First-principles data

- ordered Mg0.4Cd0.4Zn0.2S (Imm2): PET-MAD-S 1.6 (machine-learned potential) modulus of rigidity (Hill average) 20.81 GPa, E_Hill 56.16 GPa, Poisson's ratio (Voigt–Reuss–Hill average) 0.349, longitudinal sound speed in the polycrystalline material 4.999 km s⁻¹, transverse wave speed cT in a polycrystalline solid 2.405 km s⁻¹, ΘD (elastic) 282.9 K
- In4NSbPAs (Cm): SOGGA (remark: without LO-TO splitting) ω_max(Γ) 495 cm^-1
- ordered CdS0.6Te0.4 (I-4m2), -2.25% uniaxial deformation along [001]: DFT (r2SCAN) lowest zone-centre optic mode frequency (negative when imaginary) 28.54 cm^-1
- ordered Mg0.25Cd0.25Hg0.5S (P3m1): PET-OMAD-S+D3(BJ) (machine-learned potential) bulk modulus K 62 GPa
- AlGaSSe2 (R3m): r²SCAN+D3(BJ) (remark: doubtful) mh* (harmonic average over directions) 0.522 m_e
- Rb2KInIBr3 (Pm): DFT (PBEsol) transverse wave speed cT in a polycrystalline solid 1.336 km s⁻¹, ΘD (elastic) 130.9 K
- In2TeS (Pmn21), +2% uniaxial strain along [001]: r²SCAN+D4 mean high-frequency relative permittivity 10.26, long-wavelength refractive index n∞ averaged over polarisation directions 3.202
- scandium zirconium ruthenium silicide Sc2ZrRu3Si3 (Amm2): DFT (r2SCAN) computed electronic band gap 0.00 eV
- CsHI2 (I4/mcm): hybrid DFT (HSE06) (remark: doubtful) average electron effective mass 0.65 m_e
- barium aluminum oxide BaAl2O4 (Ama2), +1% (001) biaxial strain: rigid-ion Morse (force field) energy difference ΔE with respect to the unstrained lattice 1.524 meV atom⁻¹, half-trace of the in-plane stress tensor (compression negative) 1.665 GPa
- rubidium sodium tantalum selenide RbNa2TaSe4 (I-42m): DFT (r2SCAN) lattice parameter a 7.555 Å, unit-cell parameter c 8.938 Å, crystallographic density Dx 4.090 g/cc, mean distance to the closest neighbouring atom 2.678 Å, mean separation ⟨d⟩ between sodium and its 4 closest neighbors 2.894 Å
- ordered Cd0.2Mg0.2Zn0.6S0.4Te0.6 (Cm): WC (remark: doubtful: it includes the strain energy of another functional's geometry) mixing enthalpy with respect to Cm CdZn4S2Te3 and Cm CdMg4S2Te3 -20.81 meV atom⁻¹
- ordered Sn0.625Si0.375 (Amm2): hybrid DFT (HSE06) average volume per atom 28.9 Å³ per atom
- intermetallic PdLiIn2 (Fm-3m): hybrid DFT (HSE06) formation energy per atom -0.58 eV per atom
- BeMg3TeS3 (R3m): PET-MAD-S 1.6 (machine-learned potential) formation energy per atom -1.31 eV per atom
- CdI2-type ZrTe2: rVV10 (remark: without LO-TO splitting) ω_max(Γ) 204 cm^-1